the (11$\bar{2}$0) trigonal BeZn$_{2}$Se$_{2}$Te surface in P3m1, #156 (film 8.0 angstroms in thickness) was studied in HSE12s, where its electron affinity equals 3.2 eV.

the (10$\bar{1}$0) hexagonal NbCu$_{2}$ surface in P6$_{3}$/mmc, #194 (film 12.5 angstroms in thickness) was studied in BEEF-vdW (remark: doubtful: it includes the strain energy of another functional's geometry), where its surface energy equals 1.9 J/m2.

the (110) tetragonal HfTiAuCu surface in P4mm, #99 (film 4.6 angstroms in thickness) was studied in r2SCAN+SOC (remark: doubtful), where its density of states within about 0.2 eV of the Fermi level equals 1.010 states/eV per atom.

monoclinic SrHBr$_{2}$ in Pm, #6 was studied in HSE06 hybrid DFT, where its theoretical band gap equals 5.7 eV.

Within r2SCAN meta-GGA, neutral antisite N on the P sublattice (site 2 of 2) in trigonal B$_{6}$N$_{3}$P$_{2}$As in P3m1, #156 (48 atoms/cell) is found to have a density of states within about 0.4 eV of the Fermi level of 0.035 states/eV per atom.

Within r2SCAN meta-GGA, tetragonal V$_{5}$W$_{11}$ in P4/mmm, #123 is found to have a density of states within about 0.4 eV of the Fermi level of 0.492 states/eV per atom.

Neutral antisite Si on the Sn sublattice (site 2 of 2) in orthorhombic ordered Sn$_{0.25}$Si$_{0.25}$Ge$_{0.5}$ in Pmc2$_{1}$, #26 (32-site supercell, all Δμ = 0 relative to the elemental phases) was studied in GGA-PBEsol, where its defect formation energy equals -0.1 eV.

Within HSE06 hybrid DFT, the (110) orthorhombic AgCuAu$_{2}$Sn$_{2}$ surface in Cmme, #67 (film 5.3 angstroms in thickness) (remark: doubtful: it includes the strain energy of another functional's geometry) is found to have a surface energy of 0.6 J/m2.

O substituting for S in trigonal NbS in P$\bar{3}$m1, #164 (substitution level 1/18) was studied in GFN1-xTB (tight binding) (remark: doubtful: it relaxed to a cell whose proportions differ from the given one's by over 8%), where its density of states within about 0.4 eV of the Fermi level equals 1.665 states/eV per atom.

the (10$\bar{1}$0) hexagonal La$_{3}$RhAl$_{3}$Sn$_{2}$ surface in P$\bar{6}$2m, #189 (film 12.9 angstroms in thickness) was studied in PBEsol+DMFT, where its theoretical band gap equals 0.0 eV.

Within PBEsol+D3(BJ), the (010) monoclinic K$_{2}$PbSeTe surface in P2$_{1}$/m, #11 (film 13.5 angstroms in thickness) is found to have a theoretical smallest direct gap of 1.357 eV.

tetragonal Sc$_{4}$CS$_{3}$ in I4/mmm, #139 was studied in BLYP (remark: doubtful: it includes the strain energy of another functional's geometry), where its energy of formation equals -1.6 eV/atom.